Simulation summary

Q: What does r2SCAN give for Y4Rh3Ga in Pmm2?
A: The main component V_zz of the EFG tensor at Ga is 7.19 ×10²¹ V/m², the asymmetry parameter of the electric field gradient at Ga is 0.56, the unsigned quadrupole coupling constant (QCC) of Ga is 29.7 MHz and the highest zero-field quadrupole resonance frequency of the Ga nuclei is 15.6 MHz.

Q: What does r2SCAN give for orthorhombic Ge5 Nb4 Ti2 in Ibam, No. 72?
A: The formation energy is -0.6 eV/atom.

Task: estimate the r2SCAN+rVV10 result for monoclinic Np2 Rb3 S6 Y1 in C2/m, No. 12.
Answer: DOS effective mass m_d* of the conduction band 0.71 mₑ, conduction-band effective DOS at 300 K 1.5e+19 per cm³, energy separation to the next conduction band of the same spin 0.42 eV, energy separation to the opposite-spin conduction band minimum 0.34 eV, hole effective mass 1.4 mₑ and density-of-states mass m_d* for holes 1.6 mₑ

Q: What does r2SCAN+U give for rhombohedral Cu1 Fe1 O3 in R-3, No. 148?
A: The DOS effective mass m_d* of the conduction band is 5.5 mₑ, the conduction-band effective DOS at 300 K is 3.3e+20 per cm³, the energy separation to the next conduction band of the same spin is 0.00 eV, the energy separation to the opposite-spin conduction band minimum is 1.32 eV, the hole effective mass is 1.9 mₑ and the density-of-states mass m_d* for holes is 4.6 mₑ.

Q: What does r2SCAN+U give for rhombohedral Br6 Ca1 Pu1 in R-3, No. 148?
A: The Pu 6d electron count per atom (filled states) is 2.2, the Pu 5f electron count per atom (filled states) is 4.9, the Pu 5f-band center vs. VBM (occupied states) is -1.86 eV, the Br 4p electron count per atom (filled states) is 5.4 and the Br 4p-band center vs. VBM (occupied states) is -1.30 eV.

Task: estimate the r2SCAN result for eta-carbide Mo3Mn3C.
Answer: mean atomic volume 13 A^3/atom

Q: What does r2SCAN shifted to the HSE06 gap give for tetragonal Ag2 Ba1 O4 in I41/a, No. 88?
A: The real part of the refractive index at 589 nm with the electric field perpendicular to c is 2.57 and the refractive index along the c axis at 589 nm is 3.11.

Task: estimate the r2SCAN result for orthorhombic Au14 Ga1 Ge1 in Amm2, No. 38.
Answer: mean atomic volume 17 A^3/atom